Computed values

* Cr segregated at the Σ9 (221)[1-10] symmetric tilt grain boundary in bcc Mo, one solute per 0.89 nm² of GB, occupying the Mo site that is most compressed: r2SCAN (remark: this method missed its lab check) segregation energy from substitutional solution in bulk molybdenum (negative when the solute is bound) -0.91 eV